Relaxed structures from a DFT study of these cases:
- bulk wurtzite Al0.86B0.14N; ordered alloy with zigzag chains of the rarer cation, stress-free
- bulk rock-salt VN; stress-free
- a shorted capacitor of wurtzite Al0.86B0.14N (0001) between V-ended VN(111) electrodes; 8 cation planes thick, ordered alloy with zigzag chains of the rarer cation, rock-salt VN strained to fit the film, single domain

They can include metastable forms, forms that only their symmetry keeps from distorting, and reference structures, such as a clean host or a free molecule. Many lattices were held, and may come from another functional. Learned potentials proposed many of the starting structures, and made any amorphous part.

A periodic stack of film and electrode (48 Al, 8 B, 84 N and 35 V atoms), relaxed in r2SCAN+rVV10 with its third lattice vector free:
175
Lattice="8.0151 0 0 -4.021 6.9563 0 -2.6486 -2.5828 30.9291" pbc="T T T"
Al 2.135 1.966 0.029
Al -1.175 6.029 0.027
B -3.698 6.667 0.2
N 0.217 0.026 1.699
N 5.226 1.032 1.836
N -0.587 3.025 1.808
N 1.704 5.011 1.849
N 2.195 1.796 1.927
N 4.523 3.965 1.861
N -1.304 6.129 1.917
B 1.674 0.338 2.419
Al -1.036 1.313 2.377
Al 3.973 2.281 2.412
Al 1.152 3.317 2.403
Al -1.765 4.346 2.414
Al 3.451 5.374 2.404
Al 0.522 6.346 2.397
N 1.522 0.298 4.074
N -0.969 1.191 4.282
N 4 2.312 4.287
N 1.197 3.355 4.277
N -1.721 4.283 4.281
N 3.498 5.528 4.302
N 0.507 6.332 4.273
B 0.073 0.03 4.777
Al 5.227 0.997 4.83
Al 2.238 1.907 4.804
Al -0.53 2.962 4.835
Al 4.542 4.022 4.832
Al 1.735 5.053 4.83
Al -1.257 6.012 4.803
N 0.211 0.06 6.478
N 5.23 0.998 6.698
N 2.223 1.784 6.71
N -0.566 3.029 6.698
N 4.515 3.97 6.699
N 1.721 5.008 6.702
N -1.315 6.127 6.708
B 1.659 0.329 7.188
Al -1.02 1.303 7.232
Al 3.985 2.267 7.244
Al 1.185 3.294 7.246
Al -1.762 4.354 7.243
Al 3.482 5.417 7.228
Al 0.5 6.328 7.249
N 1.52 0.301 8.898
N 4.519 -0.637 9.116
N -0.973 1.193 9.135
N 4.003 2.309 9.115
N 1.212 3.346 9.111
N -1.722 4.287 9.106
N 3.501 5.532 9.136
B 0.075 0.035 9.605
Al 2.245 1.904 9.647
Al -1.268 6.009 9.647
Al 5.22 0.99 9.667
Al -0.525 2.974 9.663
Al -3.466 4.016 9.663
Al 1.736 5.045 9.664
N 0.215 0.064 11.309
N 5.225 0.999 11.535
N -0.564 3.046 11.527
N -3.485 3.964 11.53
N 1.718 4.999 11.537
N 2.708 -0.832 11.552
N 2.23 1.786 11.553
B 1.685 0.332 11.983
Al -1.033 1.334 12.029
Al -4.538 5.392 12.018
Al 4.53 -0.628 12.107
Al 3.993 2.274 12.117
Al 1.174 3.294 12.123
Al -1.758 4.347 12.13
N 1.507 0.294 13.721
N -4.502 5.569 13.948
N 4.528 -0.628 13.962
B 0.031 0.026 13.997
N -0.943 1.174 13.966
N 4.015 2.333 13.981
N 1.198 3.349 13.984
N -1.709 4.265 13.998
Al 2.769 -0.96 14.524
Al 2.249 1.923 14.519
Al 5.218 0.988 14.581
Al -3.454 4.048 14.614
Al 1.732 5.051 14.587
Al -0.513 2.96 14.662
N 2.776 -0.807 16.387
N 5.196 1.013 16.413
N 2.275 1.801 16.39
N 1.705 4.929 16.418
N -0.596 3.005 16.539
N -3.482 4.063 16.459
B 2.549 0.495 17.038
Al 4.023 2.361 17.141
Al 4.673 -0.658 17.17
Al 1.171 3.224 17.217
Al -1.765 4.463 17.223
Al -1.345 1.49 17.437
Al -4.741 5.075 17.479
N 3.213 0.608 18.363
V -1.167 -0.093 19.601
V 3.835 -0.865 19.671
V 1.749 0.883 19.723
V 4.343 1.784 19.688
V -0.69 2.93 19.707
V 2.111 3.935 19.733
V -3.028 4.781 19.785
N -0.081 1.236 20.521
N 0.43 4.349 20.539
N 2.084 -0.833 20.606
N -2.842 0.25 20.571
N -2.517 3.165 20.628
N 2.707 2.348 20.65
N -4.703 5.187 20.667
V 5.642 -1.333 21.74
V -1.78 1.618 21.679
V 0.9 2.581 21.736
V -1.229 4.456 21.672
V 0.377 -0.368 21.754
V 3.178 0.596 21.797
V -4.19 3.567 22.057
N 3.862 -1.056 22.881
N -1.266 -0.061 22.946
N 1.535 0.945 22.922
N -3.577 1.816 22.907
N 2.01 3.924 22.927
N -2.924 4.941 22.923
N -0.748 2.912 22.95
V -0.64 -1.875 23.968
V 2.76 2.382 23.999
V -2.642 3.239 23.995
V 0.297 4.383 24.147
V 2.286 -0.832 24.198
V -3.044 0.178 24.202
V -0.192 1.157 24.27
N -2.328 -1.457 25.215
N 0.475 -0.537 25.222
N 3.233 0.649 25.181
N -1.946 1.635 25.214
N 0.972 2.594 25.255
N -4.178 3.559 25.284
N -1.432 4.473 25.27
V 3.895 -1.112 26.086
V -1.255 -0.002 26.203
V 1.487 0.865 26.293
V -0.765 2.938 26.417
V -3.676 1.8 26.467
V 2.192 3.898 26.471
V 0.993 -2.119 26.626
N -2.957 0.126 27.51
N -0.136 1.248 27.545
N 0.39 4.325 27.485
N -0.742 -1.556 27.634
N 2.282 -0.778 27.558
N 2.612 2.116 27.592
N -2.638 3.131 27.633
V 0.574 -0.32 28.369
V 3.411 0.504 28.431
V -1.826 1.556 28.356
V 0.927 2.717 28.407
V -1.362 4.385 28.443
V -4.51 3.626 28.459
V -2.513 -1.538 28.622
N 4.03 -0.999 29.945
N -1.188 -2.3 30.349
N -1.515 0.818 30.329
N -4.41 1.813 30.262
N 1.188 -0.205 30.364
N -2.118 3.845 30.377
N 0.898 2.98 30.534
Al -3.252 0.479 30.842
Al 2.48 -1.45 30.883
Al 1.883 1.434 30.893
Al -0.899 2.524 30.851
